Calculated properties

Crystal; Space group; Case; experimental value; Method; Remark; Result
cubic copper oxide (Cu2O); Pn-3m; [110]–[001] shear strain: +4.5%; -; DFT-HSE06; -; "mean distance to the nearest neighbour 1.853 Å; shortest distance from Cu to its first shell of neighbours 1.850 Å; longest distance from Cu to its first shell of neighbours 1.859 Å"
BeO; P42/mnm; -; BeO (P63mc): band gap 10.6 eV; evGW0@r²SCAN; -; calculated band gap 10.57 eV
tetragonal SrMgZnGa2 intermetallic; I-4m2; external pressure of 2 GPa; -; WC; -; density of states within about 0.2 eV of the Fermi level 0.419 states/eV per atom
orthorhombic indium gallium aluminum nitride (InGa3Al2N6); Pmm2; -; -; DFT-PBEsol; -; long-wavelength refractive index (mean over directions) 2.415
cubic VNi intermetallic; Pm-3m; -; -; DFT-r2SCAN; doubtful: the cell is unstable against strain in DFT; "elastic constant C11 142.3 GPa; elastic constant C12 207.6 GPa; elastic constant C44 120.4 GPa"
tetragonal Cu2HgSiS4; I-42m; -; -; PET-MAD-S 1.6 (machine-learned potential); -; volume 19.2 Å³/atom
orthorhombic In2Ga2As3Sb; Amm2; -; -; PET-MAD-S 1.6 (machine-learned potential); -; lowest optical phonon at the zone centre (negative if imaginary) 40.07 cm⁻¹
trigonal In7Sn2 intermetallic; P-31m; -; -; OFR2; doubtful; density of states within about 0.2 eV of the Fermi level 0.451 states/eV per atom